dehydrated surface of amorphous SiO₂ bearing strained, exposed Si centers and 1.4 free OH groups per square nanometer, (cyclopentadienyl)tris(dimethylamido)hafnium adsorbed, simulation cell cross-section 1.45 nm² by r2SCAN+rVV10 (remark: not checked against measurements; one patch of a glass that a learned potential made; the adsorbed molecule has a nearly broken bond; the slab has a lower form) -> molecular adsorption energy (negative if bound) -3.59 eV
amorphous Al₂O₃ with 7.2×10¹⁴ OH/cm², Hf(NO3)4 adsorbed, simulation cell cross-section 1.11 nm² by rev-vdW-DF2//r2SCAN+rVV10 (remark: not checked against measurements; includes a surface proton's move; one patch of a glass that a learned potential made; the slab has a lower form) -> molecular adsorption energy (negative if bound) -2.00 eV
amorphous Si3N4 with 4.3 NH2 and 4.3 NH per nm², (1-ethyl-1,4-cyclohexadiene)(ethylbenzene)ruthenium adsorbed on a full inhibitor layer of acetylacetone (enol) (bound by Hacac + NH2* → C5H7O2* + NH3; 3.4 per nm²), less one molecule per cell,, 1.16 nm² cell by HSE06-D3(BJ)//r2SCAN+rVV10 (remark: not checked against measurements; one patch of a glass that a learned potential made; the slab has a lower form) -> molecular adsorption energy (negative if bound) -0.84 eV
TiN(100) (clean surface), bis(ethylcyclopentadienyl)ruthenium adsorbed on a full inhibitor layer of bis(dimethylamino)dimethylsilane (bound by SiMe2(NMe2)2 → SiC4H12N* + C2H6N*; 1.1 per nm²), less one molecule per cell,, simulation cell cross-section 1.78 nm² by rev-vdW-DF2//r2SCAN+rVV10 (remark: not checked against measurements) -> molecular adsorption energy (negative if bound) -0.94 eV
bare Ru(0001), CF3COOH adsorbed, 1.01 nm² cell by rev-vdW-DF2//r2SCAN+rVV10 (remark: this method missed its lab check on desorption) -> molecular adsorption energy (negative if bound) -1.08 eV
clean W(110), tetraisopropoxohafnium adsorbed on a full inhibitor layer of bis(dimethylamino)dimethylsilane (bound by SiMe2(NMe2)2 → SiC4H12N* + C2H6N*; 1.3 per nm²), simulation cell cross-section 1.48 nm² by rev-vdW-DF2//r2SCAN+rVV10 (remark: not checked against measurements) -> molecular adsorption energy (negative if bound) -0.82 eV
bare Mo(110), (diisopropylamino)silane adsorbed on a full inhibitor layer of butanethiol (bound by BuSH → C4H9S* + ½ H2; 5.9 per nm²), 1.54 nm² cell by optB88-vdW//r2SCAN+rVV10 (remark: not checked against measurements) -> molecular adsorption energy (negative if bound) -0.57 eV